Computed values

At the MVS level, LuTaO₄ (lutetium tantalate) (Cmcm) shows an effective mass of electrons of 0.54 m_e.
At the GGA-PBEsol level, InRuSc₂ (P4/mmm) (at p = 1 GPa) shows a calculated VBM–CBM gap of 0.00 eV.
According to LDA, PdS₆F₂ (C2/m) (remark: doubtful: it includes the strain energy of another functional's geometry) has a ΔH_f of -0.56 eV atom⁻¹.
At the LDA level, TaVCB (P6̄m2) (using the VTaCN cell parameters) shows a mean density of states in a window of roughly ±0.2 eV centred on E_F of 0.323 states/eV per atom and an average band velocity magnitude at E_F of 4.577 10⁵ m/s.
According to GGA-PBEsol, AcLi₂BSe₃S (Cm) has a calculated VBM–CBM gap of 1.36 eV.
At the LDA level, ZrTl₂F₆ (P3̄m1) (at p = 2.5 GPa) shows a calculated VBM–CBM gap of 4.61 eV.
At the r²SCAN level, ZrGeO4 (Cmmm) (-2.25% uniaxial strain along [100], other dimensions held) shows a mean nearest-neighbour distance of 1.914 Å, a minimum first-shell distance around O of 1.838 Å and a maximum first-shell bond length around oxygen of 2.116 Å.
According to GGA-PBEsol, Ni₃Mo₃AlTi₅ (Cmm2) has a mean density of states in a window of roughly ±0.4 eV centred on E_F of 0.881 states/eV per atom, a shear modulus (VRH average) of 52.68 GPa, an E_VRH of 143.7 GPa, a highest Γ-point phonon frequency of the simulation cell of 325.1 1/cm, a Poisson's ratio from the Hill-averaged bulk and shear moduli of 0.363 and a polycrystalline longitudinal sound velocity of 5.856 km/s.
According to GGA-PBEsol, InCa₂NaCl₆ (R3) has a cell volume per atom of 27.6 A^3/atom.
According to LDA, AlCuNiZr (F4̄3m) has a ΔH_f of -0.53 eV atom⁻¹.
At the r²SCAN level, VCu7 (Fm-3m) shows a mass density of 8.565 g cm⁻³, a mean nearest-neighbour distance of 2.571 Å, a lattice parameter along the a axis of 7.271 Å and a mean Cu-site bond distance (CN = 12) of 2.571 Å.
According to r²SCAN, Pb₂MgS₃ (Immm) has a cell volume per atom of 23.8 A^3/atom.
At the r²SCAN level, WTa₂SiC₄ (P3m1) (+1.6% (0001) biaxial strain) shows a cell volume per atom of 13.1 A^3/atom.
At the LDA level, IrAgK₂Cl₆ (P3̄m1) shows an effective mass of electrons of 1.20 m_e.
According to HSE, AlSc₂Y₂N₅ (R3m) has a calculated VBM–CBM gap of 1.09 eV.
At the GGA-PBEsol level, manganese aluminum boride MAB phase (Cmmm) (+3% (001) biaxial strain) (remark: without LO-TO splitting) shows an ω_max(Γ) of 846 1/cm.